{"compound": "bare (001)-oriented monoclinic HfO2 surface", "system": "ordered monolayer of the amine C6H7N (R-NH2 → RNH2*, R = phenyl)", "method": "rev-vdW-DF2", "remark": "not checked against measurements; a small difference, which magnifies errors; at one density or more, includes a rearrangement of the surface", "incremental reaction energy per added molecule (2.53 → 3.79 nm⁻², negative if exothermic) [eV]": -1.4}
{"compound": "alpha-phase Al2O3 with a clean exposed (0001) plane", "system": "ordered monolayer of the phosphonic acid C10H6F17O3P (R-PO(OH)2 → RPO3H* + H*, R = 1H,1H,2H,2H-perfluorodecyl, H* on a surface anion)", "method": "rev-vdW-DF2", "remark": "not checked against measurements; a small difference, which magnifies errors; at one density or more, protons moved, so the layer isn't quite the equation's product; at one density or more, includes a rearrangement of the surface", "incremental reaction energy per added molecule (2.04 → 2.56 nm⁻², negative if exothermic) [eV]": -5.3, "incremental reaction energy per added molecule (2.56 → 3.41 nm⁻², negative if exothermic) [eV]": -1.9}
{"compound": "pristine (111) facet of Cu", "system": "ordered monolayer of the carboxylic acid C11H5F17O2 (R-COOH → RCOO* + ½ H2, R = 1H,1H,2H,2H-perfluorodecyl)", "method": "rev-vdW-DF2", "remark": "not checked against measurements; a small difference, which magnifies errors", "incremental reaction energy per added molecule (2.60 → 3.04 nm⁻², negative if exothermic) [eV]": -2.0, "incremental reaction energy per added molecule (3.04 → 3.64 nm⁻², negative if exothermic) [eV]": -1.4}
{"compound": "bare Mo(110)", "system": "ordered monolayer of the sulfonic acid C8H18O3S (R-SO3H → RSO3* + ½ H2, R = octyl)", "method": "r²SCAN+rVV10 on rev-vdW-DF2 geometries", "remark": "not checked against measurements; a small difference, which magnifies errors", "incremental reaction energy per added molecule (3.58 → 4.09 nm⁻², negative if exothermic) [eV]": -3.7, "incremental reaction energy per added molecule (4.09 → 4.77 nm⁻², negative if exothermic) [eV]": -3.9}
{"compound": "amorphous SiO2 with 4.1 OH/nm²", "system": "inhibitor layer of (dimethylamino)dimethyl(3,3,3-trifluoropropyl)silane (bound by SiMe2(C2H4CF3)(NMe2) + H* → SiC5H10F3* + C2H7N), surface cell area 1.45 nm²", "method": "ωB97M-V//r²SCAN+rVV10", "remark": "r2SCAN+rVV10 missed its lab check on layers' densities and losses; one patch of a glass that a learned potential made; the slab has a lower form", "differential reaction energy per molecule between coverages of 0 and 0.7 nm⁻² [eV]": -1.24, "differential reaction energy per molecule between coverages of 0.7 and 1.4 nm⁻² [eV]": -1.24, "differential reaction energy per molecule between coverages of 1.4 and 2.1 nm⁻² [eV]": -1.09, "differential reaction energy per molecule between coverages of 2.1 and 2.8 nm⁻² [eV]": -0.73}
{"compound": "clean (110) surface of tungsten", "system": "inhibitor layer of 1,3-dimethylimidazol-2-ylidene (bound by IMe → C5H7N2* + ½ H2), surface cell area 1.48 nm²", "method": "optB88-vdW//r²SCAN+rVV10", "remark": "r2SCAN+rVV10 missed its lab check on layers' densities and losses", "differential reaction energy per molecule between coverages of 0 and 0.7 nm⁻² [eV]": -2.80, "differential reaction energy per molecule between coverages of 0.7 and 1.3 nm⁻² [eV]": -2.81, "differential reaction energy per molecule between coverages of 1.3 and 2 nm⁻² [eV]": -2.04, "differential reaction energy per molecule between coverages of 2 and 2.7 nm⁻² [eV]": -1.69}
{"compound": "clean (0001) surface of ruthenium", "system": "inhibitor layer of methoxytrimethylsilane (bound by SiMe3(OMe) → SiC4H11O* + ½ H2), surface cell area 1.57 nm²", "method": "rev-vdW-DF2//r²SCAN+rVV10", "remark": "r2SCAN+rVV10 missed its lab check on layers' densities and losses; a molecule has in effect broken", "differential reaction energy per molecule between coverages of 0.6 and 1.3 nm⁻² [eV]": -1.18, "differential reaction energy per molecule between coverages of 1.3 and 1.9 nm⁻² [eV]": -1.20, "differential reaction energy per molecule between coverages of 1.9 and 2.5 nm⁻² [eV]": -0.45, "differential reaction energy per molecule between coverages of 2.5 and 3.2 nm⁻² [eV]": 1.29}